Calculated properties

[r2SCAN with HSE06's shift] a-Hf0.6Ba0.4O1.6 (remark: a learned potential made the glass): calculated optical band gap Eg from the Tauc plot = 5.38 eV, refractive index (633 nm) = 1.938
[r2SCAN with HSE06's shift] a-Ta0.64Zr0.15Ba0.13Si0.08O2.19 (remark: a learned potential made the glass): calculated optical band gap Eg from the Tauc plot = 4.90 eV, refractive index (633 nm) = 2.015
[r2SCAN with HSE06's shift] a-Se0.45As0.21Ge0.2Ga0.14 (remark: a learned potential made the glass; this method failed a lab check: Tauc gap, between like materials): calculated optical band gap Eg from the Tauc plot = 1.12 eV
[r2SCAN with HSE06's shift] amorphous Sn60Zn25W15 oxide (remark: a learned potential made the glass): calculated optical band gap Eg from the Tauc plot = 3.07 eV, refractive index (633 nm) = 2.048
[r2SCAN with HSE06's shift] amorphous Ta63Ti29Sc8 oxide (remark: a learned potential made the glass): calculated optical band gap Eg from the Tauc plot = 4.41 eV, refractive index (633 nm) = 2.179
[r2SCAN with HSE06's shift] a-La0.31Hf0.3Zr0.24Si0.15O1.85 (remark: a learned potential made the glass): calculated optical band gap Eg from the Tauc plot = 5.44 eV, refractive index (633 nm) = 2.015
[r2SCAN with HSE06's shift] amorphous Al50La31Ti19 oxide (remark: a learned potential made the glass): calculated optical band gap Eg from the Tauc plot = 4.70 eV, refractive index (633 nm) = 1.912
[r2SCAN with HSE06's shift] a-Si0.5Al0.23Ti0.22Zr0.05O1.89 (remark: a learned potential made the glass): calculated optical band gap Eg from the Tauc plot = 4.54 eV, refractive index (633 nm) = 1.690
[r2SCAN with HSE06's shift] a-Se0.39Te0.33Ge0.28 (remark: a learned potential made the glass; this method failed a lab check: Tauc gap, between like materials): calculated optical band gap Eg from the Tauc plot = 0.942 eV
[r2SCAN with HSE06's shift] amorphous Sn60Mg24Ge16 oxide (remark: a learned potential made the glass): calculated optical band gap Eg from the Tauc plot = 2.71 eV, refractive index (633 nm) = 1.960
[r2SCAN with HSE06's shift] a-Te0.53Si0.47 (remark: a learned potential made the glass; this method failed a lab check: Tauc gap, between like materials): calculated optical band gap Eg from the Tauc plot = 1.19 eV
[r2SCAN with HSE06's shift] a-Ge0.5S0.21Se0.16Te0.13 (remark: a learned potential made the glass; this method failed a lab check: Tauc gap, between like materials): calculated optical band gap Eg from the Tauc plot = 0.664 eV
[r2SCAN with HSE06's shift] a-Hf0.72Ta0.28O2.14 (remark: a learned potential made the glass): calculated optical band gap Eg from the Tauc plot = 5.00 eV, refractive index (633 nm) = 2.100
[r2SCAN with HSE06's shift] a-Si0.81Ge0.19Ox (remark: a learned potential made the glass): calculated optical band gap Eg from the Tauc plot = 6.03 eV, refractive index (633 nm) = 1.509
[r2SCAN with HSE06's shift] amorphous silicon aluminum yttrium oxynitride (Al/(Si+Al+Y) = 0.19, Y/(Si+Al+Y) = 0.06, N/(N+O) = 0.65) (remark: a learned potential made the glass): calculated optical band gap Eg from the Tauc plot = 4.83 eV, refractive index (633 nm) = 1.896
[r2SCAN with HSE06's shift] amorphous silicon zirconium oxynitride (Zr/(Si+Zr) = 0.25, N/(N+O) = 0.25) (remark: a learned potential made the glass): calculated optical band gap Eg from the Tauc plot = 4.20 eV, refractive index (633 nm) = 1.786
[r2SCAN with HSE06's shift] a-Te0.43Ge0.32As0.25 (remark: a learned potential made the glass; this method failed a lab check: Tauc gap, between like materials): calculated optical band gap Eg from the Tauc plot = 0.500 eV
[r2SCAN with HSE06's shift] a-La0.7Al0.15Zr0.1Hf0.05O1.57 (remark: a learned potential made the glass): calculated optical band gap Eg from the Tauc plot = 5.24 eV, refractive index (633 nm) = 2.039
[r2SCAN with HSE06's shift] amorphous aluminum strontium oxynitride (Sr/(Al+Sr) = 0.32, N/(N+O) = 0.21) (remark: a learned potential made the glass): calculated optical band gap Eg from the Tauc plot = 4.26 eV, refractive index (633 nm) = 1.785
[r2SCAN with HSE06's shift] amorphous Nb64Zr36 oxide (remark: a learned potential made the glass): calculated optical band gap Eg from the Tauc plot = 4.24 eV, refractive index (633 nm) = 2.209
[r2SCAN with HSE06's shift] a-Si0.62B0.31Y0.07O1.81 (remark: a learned potential made the glass): calculated optical band gap Eg from the Tauc plot = 6.91 eV, refractive index (633 nm) = 1.494
[r2SCAN with HSE06's shift] amorphous Ti56Nb36Hf8 oxide (remark: a learned potential made the glass): calculated optical band gap Eg from the Tauc plot = 4.13 eV, refractive index (633 nm) = 2.314
[r2SCAN with HSE06's shift] a-Ti0.76Ge0.15Ta0.09O2.04 (remark: a learned potential made the glass): calculated optical band gap Eg from the Tauc plot = 4.12 eV, refractive index (633 nm) = 2.307
[r2SCAN with HSE06's shift] amorphous Hf35Al30Ta22Zr13 oxide (remark: a learned potential made the glass): calculated optical band gap Eg from the Tauc plot = 4.95 eV, refractive index (633 nm) = 2.020